Relaxed structures from a DFT study of C on Si's site near the interface of SiO2 on the polar faces of 4H-SiC

They can include metastable forms and reference structures, such as a clean host or a free molecule. Learned potentials proposed many of the starting structures, and made any amorphous part.

A periodic cell (C92H8O63Si119, charge +1, net moment 1 μB), relaxed in r2SCAN:
282
Lattice="11.0972 0 0 -0.4268 11.089 0 -0.8096 0.6209 25.9901" pbc="T T T"
C 4.089 4.618 0.453
C 4.985 1.611 0.577
C 3.176 7.623 0.6
C 8.261 9.068 0.622
C 10.865 0.13 0.728
C 7.977 1.051 0.724
C 1.905 2.386 0.714
C 0.968 5.305 0.683
C 6.165 6.867 0.651
C 5.314 9.812 0.747
C 2.337 10.569 0.707
C 10.019 3.065 0.764
C 7.049 3.896 0.755
C 9.183 6.088 0.777
C 0.187 8.304 0.76
Si 2.766 5.845 1.12
Si 3.659 2.885 1.169
Si 1.476 0.667 1.339
Si 6.611 2.182 1.328
Si 0.617 3.582 1.349
Si 5.75 5.135 1.257
Si 7.852 7.354 1.299
Si 4.883 8.085 1.297
Si 1.904 8.828 1.303
Si 9.978 9.52 1.322
Si 7.034 10.338 1.251
Si 4.051 11.045 1.319
Si 8.747 4.334 1.37
Si -0.22 6.603 1.4
Si 9.649 1.378 1.473
C 3.639 2.894 3.118
C 2.761 5.841 3.088
C 1.481 0.673 3.226
C 6.606 2.158 3.215
C 0.632 3.613 3.232
C 8.746 4.367 3.242
C 5.739 5.119 3.164
C 7.883 7.335 3.193
C 4.887 8.076 3.186
C 1.913 8.812 3.197
C 10.004 9.53 3.217
C 7.041 10.319 3.17
C 4.047 11.039 3.207
C 9.614 1.396 3.31
C -0.214 6.58 3.255
Si 6.177 0.437 3.84
Si 3.197 1.182 3.826
Si 5.319 3.394 3.815
Si 2.356 4.125 3.786
Si 7.446 5.608 3.825
Si 4.456 6.346 3.794
Si 1.507 7.078 3.818
Si 6.596 8.58 3.812
Si 3.614 9.313 3.836
Si 0.625 10.033 3.847
Si 0.223 1.901 3.896
Si 8.309 2.642 3.87
Si 10.457 4.851 3.866
Si 9.587 7.817 3.857
Si 8.734 10.759 3.875
C 6.178 0.423 5.737
C 3.195 1.177 5.736
C 5.322 3.387 5.722
C 2.356 4.128 5.708
C 10.455 4.855 5.749
C 7.452 5.605 5.723
C 4.462 6.349 5.705
C 1.504 7.078 5.721
C 9.593 7.814 5.745
C 6.598 8.572 5.716
C 3.616 9.309 5.736
C 0.63 10.035 5.749
C 0.212 1.902 5.775
C 8.307 2.638 5.754
C 8.733 10.76 5.76
Si 5.74 5.117 6.344
Si 7.875 7.334 6.348
Si 1.493 0.672 6.387
Si 9.59 1.401 6.373
Si 6.596 2.143 6.365
Si 3.624 2.896 6.37
Si 0.652 3.633 6.365
Si 8.739 4.368 6.357
Si 2.773 5.847 6.363
Si -0.205 6.585 6.354
Si 4.893 8.072 6.355
Si 1.917 8.803 6.371
Si 10.021 9.537 6.384
Si 7.025 10.283 6.382
Si 4.046 11.03 6.376
C 0.653 3.635 8.249
C 8.739 4.366 8.238
C 5.734 5.12 8.232
C -0.204 6.591 8.236
C 7.87 7.341 8.228
C 1.488 0.677 8.282
C 9.586 1.399 8.25
C 6.589 2.134 8.252
C 3.621 2.892 8.275
C 2.767 5.849 8.267
C 4.894 8.072 8.255
C 1.915 8.805 8.268
C 10.02 9.543 8.273
C 7.022 10.288 8.278
C 4.042 11.028 8.278
Si 10.049 3.113 8.85
Si 7.001 3.864 8.835
Si 9.173 6.122 8.824
Si 7.884 0.924 8.916
Si 4.891 1.657 8.939
Si 1.92 2.406 8.924
Si 4.043 4.614 8.914
Si 1.062 5.352 8.908
Si 6.173 6.838 8.886
Si 3.197 7.573 8.914
Si 0.209 8.308 8.901
Si 8.307 9.054 8.903
Si 5.317 9.79 8.921
Si 2.341 10.528 8.917
Si -0.653 11.273 8.908
C 10.058 3.102 10.715
C 6.99 3.856 10.688
C 9.169 6.128 10.674
C 7.885 0.931 10.829
C 1.914 2.416 10.833
C 4.044 4.617 10.823
C 1.058 5.349 10.82
C 6.171 6.839 10.785
C 3.198 7.577 10.823
C 0.202 8.304 10.795
C 8.303 9.055 10.8
C 5.315 9.793 10.829
C 2.333 10.532 10.81
C -0.66 11.283 10.803
C 4.885 1.657 10.872
Si 8.734 4.366 11.113
Si 1.476 0.685 11.429
Si 5.774 5.103 11.4
Si -0.252 6.57 11.409
Si 7.885 7.31 11.397
Si 1.903 8.81 11.441
Si 10.02 9.554 11.412
Si 9.592 1.435 11.47
Si 6.609 2.173 11.465
Si 3.605 2.911 11.514
Si 0.608 3.629 11.472
Si 2.768 5.853 11.464
Si 4.903 8.071 11.478
Si 7.024 10.29 11.456
Si 4.025 11.006 11.499
C 8.747 4.341 12.837
C 1.482 0.684 13.288
C 5.821 5.088 13.28
C -0.278 6.539 13.309
C 7.907 7.276 13.291
C 1.887 8.804 13.32
C 10.025 9.566 13.282
C 7.024 10.287 13.345
C 6.624 2.183 13.399
C 0.57 3.629 13.428
C 2.788 5.866 13.367
C 4.922 8.063 13.422
C 4.023 10.985 13.424
C 9.591 1.457 13.451
C 3.587 2.93 13.478
Si 7.641 5.446 13.816
Si 8.359 2.887 13.904
Si 10.199 4.8 13.873
Si 4.556 6.307 13.941
Si 1.426 7.079 13.92
Si 9.601 7.822 13.863
Si 0.625 10.055 13.922
Si 6.17 0.437 13.997
Si 3.167 1.157 13.992
Si 0.231 1.877 14.036
Si 5.351 3.423 13.986
Si 6.665 8.532 13.982
Si 8.732 10.782 13.957
Si 2.248 4.209 14.068
Si 3.561 9.22 14.084
C 8.72 4.416 15.166
H 1.274 7.145 15.368
O 9.541 7.947 15.491
O 6.047 0.451 15.612
O 2.964 1.042 15.622
O 5.513 3.64 15.616
O 4.783 6.175 15.569
O 6.991 8.561 15.611
O 0.689 10.223 15.569
O 8.737 10.516 15.586
O 0.433 1.657 15.697
O 1.981 4.516 15.676
O 3.344 8.941 15.71
Si 8.488 9.003 16.155
Si 1.548 0.553 16.278
H 8.697 4.455 16.253
Si 5.175 4.928 16.546
Si 2.383 5.148 17.13
Si 6.2 0.733 17.188
O 2.439 6.769 17.152
Si 3.08 8.268 17.194
H 10.35 1.688 17.264
O 7.414 1.78 17.368
O 3.863 4.574 17.419
O 6.26 5.321 17.67
O 8.762 8.932 17.716
O 4.858 1.402 17.821
O 1.692 0.428 17.88
O 4.525 8.211 17.91
O 6.09 10.386 17.878
O 9.939 1.438 18.101
O 2.093 9.131 18.152
O 1.476 4.563 18.337
Si 8.532 2.108 18.491
O 8.683 3.73 18.594
O 8.942 6.448 18.733
Si 5.604 9.088 18.724
Si 8.415 7.969 18.965
Si 1.546 10.377 19.047
O 6.805 8.074 19.105
Si 4.535 2.227 19.189
O 2.96 2.579 19.299
Si 5.853 5.072 19.265
O 5.449 3.518 19.382
Si 8.666 5.054 19.533
Si 1.834 3.671 19.662
H 4.801 5.968 19.734
O 0.125 10.143 19.782
O 8.011 1.412 19.867
O 4.98 9.642 20.1
O 0.471 2.971 20.204
O 7.187 5.243 20.165
O 9.139 8.574 20.26
O 2.626 10.688 20.259
O 4.992 1.266 20.4
O 9.748 4.834 20.706
Si 4.188 10.854 20.799
O 2.392 4.612 20.885
Si -1.006 9.725 20.865
Si -0.577 3.545 21.322
Si 8.524 1.115 21.372
O 9.131 10.938 21.367
O 9.442 2.422 21.748
O 1.036 6.655 21.781
O -0.23 9.036 22.12
Si 1.616 5.19 22.188
O 7.209 0.911 22.348
O 4.767 10.762 22.357
O 0.371 4.163 22.517
Si 0.175 7.619 22.755
C 5.648 11.555 23.105
O 9.924 6.8 23.172
O 2.544 5.398 23.503
O 5.395 1.555 23.615
O 8.772 4.484 24.086
O 1.117 7.853 24.063
O 4.273 3.657 24.188
O 3.905 8.154 24.225
O 6.614 8.363 24.216
O 6.082 10.818 24.195
O 2.767 1.52 24.275
O 9.776 2.092 24.309
O 5.111 5.999 24.262
O 2.34 10.072 24.274
O 8.671 10.476 24.276
O 0.018 11.32 24.293
Si 9.545 5.892 24.439
Si 4.235 2.128 24.635
Si 3.746 5.119 24.553
Si 2.418 8.53 24.736
Si 7.248 9.8 24.732
Si 5.312 7.533 24.765
Si 1.532 11.326 24.844
Si 9.643 11.68 24.848
Si 8.778 3.149 25.029
O 7.438 2.154 25.32
O -0.14 5.673 25.26
O 8.508 6.79 25.322
H 1.001 3.018 25.608
H 4.478 10.44 25.642
H 6.275 4.501 25.65
H -0.642 8.87 25.655

A periodic cell (C92H8O63Si119, charge -1, net moment 1 μB), relaxed in r2SCAN:
282
Lattice="11.0972 0 0 -0.4268 11.089 0 -0.8096 0.6209 25.9901" pbc="T T T"
C 4.131 4.624 0.454
C 5.011 1.613 0.626
C 9.994 3.023 0.627
C 3.211 7.598 0.625
C 10.924 0.093 0.746
C 1.933 2.372 0.716
C 1.016 5.302 0.708
C 6.221 6.862 0.681
C 8.333 9.044 0.744
C 7.072 3.855 0.767
C 9.226 6.06 0.77
C 0.233 8.285 0.797
C 5.364 9.78 0.81
C 2.374 10.586 0.763
C 7.927 0.88 1.041
Si 2.806 5.834 1.148
Si 3.687 2.884 1.181
Si 0.617 3.557 1.296
Si 8.773 4.301 1.331
Si 5.79 5.116 1.266
Si 7.909 7.32 1.337
Si 4.914 8.056 1.33
Si 1.951 8.82 1.321
Si 1.514 0.659 1.376
Si 9.65 1.336 1.387
Si 6.645 2.137 1.359
Si -0.182 6.58 1.415
Si 10.041 9.497 1.388
Si 7.053 10.244 1.418
Si 4.094 11.029 1.356
C 3.653 2.881 3.129
C 2.782 5.819 3.109
C 0.633 3.588 3.198
C 8.77 4.333 3.22
C 5.761 5.096 3.175
C 7.909 7.298 3.228
C 4.908 8.044 3.22
C 1.94 8.795 3.22
C 4.075 11.019 3.241
C 1.503 0.66 3.254
C 9.634 1.373 3.273
C 6.618 2.135 3.253
C -0.197 6.559 3.269
C 10.039 9.51 3.264
C 7.05 10.242 3.294
Si 3.219 1.165 3.841
Si 5.335 3.374 3.83
Si 2.361 4.102 3.78
Si 7.473 5.57 3.831
Si 4.474 6.316 3.813
Si 1.527 7.057 3.828
Si 6.199 0.407 3.883
Si 0.23 1.881 3.886
Si 8.332 2.612 3.863
Si 10.47 4.825 3.857
Si 9.61 7.79 3.881
Si 6.613 8.521 3.876
Si 3.639 9.288 3.859
Si 0.655 10.015 3.874
Si 8.758 10.738 3.896
C 3.206 1.159 5.749
C 5.328 3.369 5.735
C 2.355 4.105 5.706
C 10.461 4.834 5.744
C 7.463 5.575 5.73
C 4.471 6.323 5.722
C 1.511 7.059 5.731
C 6.187 0.403 5.768
C 0.216 1.885 5.771
C 8.319 2.616 5.752
C 9.601 7.793 5.765
C 6.605 8.531 5.763
C 3.63 9.287 5.758
C 0.644 10.016 5.769
C 8.747 10.745 5.778
Si 1.499 0.658 6.389
Si 9.597 1.384 6.378
Si 6.603 2.127 6.371
Si 3.628 2.88 6.374
Si 0.653 3.614 6.362
Si 8.746 4.344 6.358
Si 5.747 5.095 6.354
Si 2.776 5.824 6.366
Si -0.2 6.563 6.358
Si 7.884 7.303 6.368
Si 4.897 8.045 6.38
Si 1.926 8.783 6.383
Si 10.029 9.518 6.394
Si 7.033 10.258 6.396
Si 4.053 11.012 6.392
C 9.583 1.382 8.25
C 0.65 3.619 8.244
C 8.738 4.347 8.239
C 5.736 5.101 8.241
C -0.205 6.57 8.237
C 7.871 7.316 8.243
C 1.487 0.66 8.281
C 6.589 2.119 8.256
C 3.622 2.876 8.276
C 2.767 5.829 8.269
C 4.891 8.05 8.274
C 1.915 8.784 8.276
C 10.017 9.523 8.278
C 7.02 10.266 8.288
C 4.042 11.009 8.288
Si 10.043 3.098 8.843
Si 6.999 3.848 8.84
Si 9.171 6.102 8.829
Si 7.877 0.907 8.914
Si 4.888 1.642 8.94
Si 1.916 2.394 8.912
Si 4.04 4.598 8.916
Si 1.06 5.338 8.903
Si 6.17 6.818 8.896
Si 3.192 7.552 8.919
Si 0.203 8.29 8.899
Si 8.299 9.034 8.907
Si 5.312 9.772 8.931
Si 2.339 10.512 8.915
Si -0.66 11.256 8.9
C 10.043 3.09 10.702
C 6.979 3.838 10.692
C 9.16 6.112 10.678
C 7.868 0.912 10.822
C 1.904 2.407 10.813
C 4.035 4.602 10.826
C 1.05 5.343 10.812
C 6.161 6.819 10.795
C 3.188 7.558 10.825
C 0.188 8.29 10.79
C 8.283 9.038 10.802
C 5.302 9.774 10.84
C 2.328 10.517 10.803
C -0.675 11.266 10.787
C 4.875 1.641 10.873
Si 8.726 4.347 11.109
Si 1.467 0.672 11.392
Si 9.574 1.416 11.443
Si 0.598 3.623 11.439
Si 5.765 5.082 11.405
Si -0.262 6.557 11.405
Si 7.876 7.291 11.401
Si 1.892 8.792 11.424
Si 10 9.536 11.395
Si 6.599 2.152 11.465
Si 3.594 2.893 11.503
Si 2.762 5.838 11.466
Si 4.893 8.047 11.482
Si 7.007 10.276 11.462
Si 4.018 10.992 11.505
C 8.722 4.335 12.832
C 1.458 0.683 13.234
C 5.803 5.068 13.288
C -0.301 6.534 13.309
C 7.885 7.264 13.296
C 1.863 8.795 13.297
C 9.99 9.552 13.257
C 9.557 1.444 13.402
C 6.606 2.166 13.4
C 0.549 3.634 13.368
C 2.774 5.855 13.377
C 4.899 8.04 13.426
C 6.995 10.281 13.357
C 4.005 10.978 13.442
C 3.566 2.914 13.464
Si 7.624 5.429 13.817
Si 0.192 1.891 13.935
Si 8.345 2.871 13.889
Si 10.184 4.787 13.853
Si 1.405 7.073 13.909
Si 9.576 7.817 13.87
Si 0.59 10.053 13.852
Si 8.711 10.772 13.946
Si 6.15 0.434 14.045
Si 3.13 1.144 13.978
Si 5.333 3.398 13.98
Si 2.223 4.186 14.037
Si 4.549 6.283 13.969
Si 6.639 8.52 13.976
Si 3.537 9.207 14.064
C 8.716 4.391 15.158
H 1.233 7.157 15.353
O 9.497 7.954 15.501
O 0.582 10.256 15.476
O 2.868 1.044 15.601
O 0.347 1.741 15.569
O 5.497 3.578 15.613
O 1.939 4.465 15.644
O 4.819 6.116 15.598
O 6.94 8.552 15.605
O 8.699 10.507 15.576
O 6.04 0.507 15.671
O 3.32 8.914 15.674
Si 1.38 0.614 16.147
H 8.708 4.415 16.246
Si 8.428 9.003 16.16
Si 5.154 4.841 16.572
Si 2.359 5.105 17.084
O 2.449 6.71 17.067
Si 2.903 8.271 17.135
Si 6.147 0.731 17.279
O 3.816 4.494 17.4
O 7.399 1.734 17.522
O 1.325 0.476 17.729
O 8.628 8.94 17.732
O 6.208 5.127 17.758
O 1.614 9.017 17.778
O 4.836 1.405 17.948
O 5.976 10.364 17.937
O 4.219 8.364 18.051
O 9.847 1.423 18.242
O 1.439 4.587 18.306
H -0.412 1.708 18.614
Si 8.476 2.162 18.639
O 8.692 3.784 18.662
Si 1.247 10.305 18.713
O 8.782 6.53 18.826
Si 5.39 9.148 18.857
Si 8.21 8.045 19.012
O 6.598 8.078 19.104
O 2.877 2.579 19.306
Si 4.425 2.072 19.388
Si 5.771 4.911 19.358
O 2.566 10.664 19.49
O 5.356 3.379 19.61
Si 1.841 3.742 19.646
Si 8.592 5.113 19.598
O -0.081 10.125 19.624
H 4.726 5.851 19.751
O 7.928 1.626 20.087
O 0.441 3.108 20.192
O 7.111 5.165 20.244
O 8.878 8.734 20.305
O 4.862 9.679 20.26
O 4.64 1.084 20.628
O 9.729 4.983 20.743
O 2.428 4.721 20.826
Si 9.978 9.806 20.818
Si 3.598 10.626 20.791
Si -0.525 3.741 21.349
O 9.162 11.099 21.397
Si 8.625 1.316 21.509
O 9.568 2.594 21.841
O 1.148 6.806 21.776
O -0.27 9.122 22.011
O 2.923 10.172 22.088
Si 1.729 5.34 22.156
O 0.471 4.339 22.498
O 7.419 1.157 22.623
Si 0.261 7.791 22.711
O 10.031 6.953 23.176
O 2.689 5.49 23.456
O 5.493 1.464 23.821
C 6.869 1.381 23.873
O 9.081 4.56 23.932
O 1.154 8.085 24.03
O 4.362 3.707 24.215
O 3.93 8.084 24.247
O 2.851 1.592 24.312
O 9.817 1.971 24.327
O 5.252 6.049 24.294
O 6.535 8.662 24.276
O 0.166 11.304 24.303
O 7.347 2.593 24.446
Si 9.678 6.003 24.412
O 8.915 10.284 24.35
Si 3.852 5.187 24.55
O 2.611 10.156 24.578
Si 4.306 2.19 24.714
O 6.697 11.381 24.71
Si 8.86 3.198 24.785
Si 5.37 7.605 24.801
Si 2.496 8.585 24.761
Si 7.411 9.912 24.898
Si 1.662 11.374 24.894
Si 9.786 11.59 24.883
O -0.029 5.802 25.256
O 8.518 6.76 25.294
H 1.053 2.965 25.61
H 6.287 4.442 25.663
H -0.609 8.871 25.692
H 4.581 10.443 25.707

A periodic cell (C92H8O63Si119, charge -2), relaxed in r2SCAN:
282
Lattice="11.0972 0 0 -0.4268 11.089 0 -0.8096 0.6209 25.9901" pbc="T T T"
C 4.112 4.61 0.48
C 4.998 1.611 0.648
C 3.218 7.583 0.64
C 1.916 2.36 0.73
C 9.989 3.033 0.653
C 1.029 5.295 0.739
C 6.22 6.847 0.696
C 8.393 8.941 0.728
C 5.279 9.771 0.747
Si 7.06 10.325 0.674
C 10.889 0.077 0.758
C 7.944 0.964 0.778
C 7.062 3.858 0.79
C 9.235 6.037 0.814
C 0.242 8.27 0.812
C 2.351 10.576 0.768
Si 3.67 2.872 1.208
Si 2.805 5.831 1.182
Si 6.695 2.095 1.342
Si 0.609 3.554 1.316
Si 5.788 5.109 1.29
Si 4.928 8.063 1.343
Si 1.951 8.807 1.333
Si 1.477 0.642 1.38
Si 9.566 1.312 1.372
Si 8.763 4.294 1.362
Si -0.18 6.571 1.44
Si 7.912 7.303 1.373
Si 10.026 9.47 1.402
Si 4.079 11.018 1.373
C 3.644 2.874 3.144
C 2.783 5.815 3.132
C 6.61 2.128 3.246
C 0.627 3.582 3.215
C 8.762 4.326 3.244
C 5.753 5.089 3.194
C 4.908 8.041 3.228
C 1.937 8.789 3.231
C 4.064 11.016 3.248
C 1.491 0.652 3.26
C 9.626 1.368 3.268
C -0.196 6.552 3.292
C 7.903 7.285 3.253
C 10.033 9.501 3.275
C 7.042 10.246 3.28
Si 6.231 0.373 3.844
Si 3.211 1.153 3.844
Si 5.339 3.355 3.829
Si 2.355 4.096 3.791
Si 7.466 5.567 3.846
Si 4.478 6.32 3.823
Si 1.525 7.054 3.841
Si 6.625 8.574 3.842
Si 0.207 1.866 3.883
Si 8.322 2.591 3.86
Si 10.463 4.818 3.868
Si 9.6 7.788 3.888
Si 3.642 9.286 3.859
Si 0.64 10.008 3.875
Si 8.703 10.725 3.856
C 5.322 3.365 5.742
C 2.35 4.103 5.718
C 7.457 5.567 5.747
C 4.467 6.321 5.734
C 1.509 7.056 5.745
C 6.175 0.405 5.765
C 3.198 1.156 5.756
C 0.212 1.881 5.777
C 8.313 2.609 5.759
C 10.456 4.83 5.758
C 9.597 7.788 5.777
C 6.6 8.521 5.764
C 3.627 9.284 5.764
C 0.642 10.012 5.776
C 8.75 10.742 5.775
Si 1.493 0.655 6.387
Si 9.591 1.373 6.37
Si 6.596 2.116 6.364
Si 3.625 2.875 6.372
Si 0.648 3.607 6.363
Si 8.739 4.335 6.359
Si 5.742 5.09 6.356
Si 2.775 5.823 6.369
Si -0.206 6.561 6.361
Si 7.873 7.303 6.365
Si 4.903 8.044 6.375
Si 1.925 8.783 6.383
Si 10.02 9.521 6.387
Si 7.029 10.256 6.367
Si 4.056 11.012 6.384
C 8.736 4.345 8.248
C 5.732 5.099 8.249
C -0.208 6.568 8.246
C 7.869 7.315 8.25
C 1.484 0.658 8.288
C 9.58 1.381 8.254
C 6.586 2.118 8.261
C 3.619 2.874 8.283
C 0.648 3.617 8.252
C 2.764 5.827 8.278
C 4.888 8.05 8.28
C 1.912 8.784 8.283
C 10.015 9.521 8.284
C 7.017 10.266 8.284
C 4.038 11.008 8.292
Si 10.04 3.095 8.842
Si 6.996 3.845 8.839
Si 9.167 6.101 8.829
Si 7.874 0.903 8.905
Si 4.887 1.639 8.935
Si 1.913 2.391 8.912
Si 4.038 4.597 8.915
Si 1.057 5.337 8.903
Si 6.167 6.819 8.894
Si 3.191 7.553 8.918
Si 0.2 8.29 8.898
Si 8.295 9.036 8.9
Si 5.313 9.773 8.924
Si 2.337 10.512 8.913
Si -0.664 11.254 8.897
C 10.043 3.091 10.707
C 6.978 3.84 10.697
C 9.159 6.113 10.683
C 7.866 0.913 10.823
C 1.903 2.407 10.819
C 4.033 4.602 10.832
C 1.049 5.344 10.819
C 6.16 6.82 10.8
C 3.187 7.559 10.831
C 0.188 8.29 10.796
C 8.282 9.039 10.805
C 5.301 9.775 10.843
C 2.326 10.518 10.809
C -0.676 11.267 10.791
C 4.874 1.642 10.877
Si 8.726 4.348 11.107
Si 1.466 0.673 11.392
Si 9.573 1.417 11.438
Si 0.597 3.624 11.438
Si 5.764 5.083 11.403
Si -0.263 6.559 11.404
Si 7.875 7.293 11.398
Si 1.891 8.794 11.424
Si 9.999 9.537 11.392
Si 6.599 2.153 11.459
Si 3.593 2.893 11.501
Si 2.761 5.839 11.464
Si 4.892 8.05 11.478
Si 7.006 10.277 11.456
Si 4.017 10.993 11.5
C 8.723 4.339 12.833
C 1.458 0.685 13.24
C 5.803 5.071 13.29
C -0.301 6.537 13.314
C 7.885 7.268 13.301
C 1.864 8.798 13.303
C 9.99 9.555 13.26
C 9.558 1.448 13.403
C 6.607 2.17 13.4
C 0.551 3.638 13.376
C 2.775 5.858 13.38
C 4.9 8.046 13.431
C 6.996 10.284 13.357
C 4.006 10.982 13.445
C 3.567 2.916 13.469
Si 7.624 5.433 13.815
Si 0.191 1.894 13.935
Si 8.345 2.874 13.886
Si 10.184 4.791 13.853
Si 1.406 7.075 13.91
Si 9.576 7.82 13.87
Si 0.589 10.054 13.853
Si 8.712 10.778 13.94
Si 6.152 0.438 14.036
Si 3.13 1.147 13.979
Si 5.334 3.401 13.977
Si 2.227 4.19 14.037
Si 4.55 6.288 13.965
Si 6.64 8.525 13.977
Si 3.538 9.214 14.063
C 8.714 4.395 15.159
H 1.238 7.157 15.356
O 9.5 7.961 15.504
O 0.583 10.255 15.481
O 2.869 1.045 15.607
O 0.345 1.743 15.573
O 5.498 3.583 15.614
O 4.822 6.127 15.598
O 6.944 8.563 15.611
O 8.702 10.52 15.574
O 6.047 0.517 15.667
O 1.957 4.474 15.651
O 3.322 8.934 15.681
Si 1.379 0.615 16.144
H 8.705 4.422 16.246
Si 8.434 9.016 16.154
Si 5.166 4.852 16.565
Si 2.378 5.124 17.082
O 2.466 6.729 17.076
Si 2.916 8.292 17.14
Si 6.165 0.754 17.265
O 3.835 4.516 17.411
O 7.419 1.761 17.502
O 1.316 0.483 17.729
O 6.228 5.142 17.746
O 8.646 8.969 17.728
O 1.628 9.029 17.804
O 4.864 1.441 17.939
O 6 10.394 17.938
O 4.239 8.389 18.05
O 9.867 1.441 18.226
O 1.457 4.608 18.306
H -0.378 1.735 18.557
Si 8.504 2.197 18.604
O 8.723 3.816 18.633
Si 1.272 10.332 18.724
O 8.804 6.559 18.816
Si 5.412 9.174 18.851
Si 8.235 8.075 19.007
O 6.623 8.106 19.103
O 2.898 2.599 19.302
Si 5.792 4.939 19.344
Si 4.448 2.101 19.378
O 2.618 10.721 19.445
O 5.373 3.41 19.612
Si 1.867 3.766 19.644
Si 8.619 5.14 19.58
H 4.758 5.887 19.741
O -0.033 10.164 19.676
O 7.957 1.671 20.062
O 0.464 3.13 20.18
O 7.138 5.179 20.227
O 8.915 8.756 20.298
O 4.891 9.711 20.253
O 4.685 1.118 20.62
O 9.75 5.003 20.725
O 2.456 4.739 20.824
Si 10.007 9.816 20.848
Si 3.624 10.661 20.769
Si -0.493 3.773 21.338
O 9.149 11.11 21.403
Si 8.676 1.36 21.466
O 1.133 6.811 21.731
O 9.607 2.618 21.828
O -0.268 9.125 22.049
O 2.915 10.213 22.044
Si 1.744 5.367 22.149
O 0.498 4.351 22.486
O 7.389 1.27 22.579
Si 0.27 7.772 22.723
O 10.045 6.938 23.193
C 6.735 1.925 23.503
O 2.671 5.522 23.46
O 5.52 1.595 23.73
O 9.162 4.551 23.945
O 1.195 7.976 24.024
O 7.257 2.91 24.134
O 4.255 3.685 24.198
O 6.694 8.316 24.206
O 2.869 1.513 24.306
O 9.6 1.918 24.321
O 5.194 5.986 24.309
O 3.975 8.124 24.274
O 8.832 10.293 24.291
O 0.087 11.396 24.314
Si 9.727 5.993 24.451
O 2.45 10.096 24.506
Si 3.792 5.17 24.592
Si 4.249 2.2 24.771
Si 8.821 3.235 24.84
Si 5.39 7.529 24.812
Si 2.503 8.539 24.784
Si 7.43 9.64 24.88
O 6.328 10.801 24.897
Si 1.59 11.349 24.909
Si 9.683 11.575 24.904
O 0.024 5.791 25.278
O 8.572 6.721 25.338
H 1.036 2.962 25.623
H 6.282 4.467 25.687
H -0.608 8.852 25.707
H 4.248 10.35 25.666
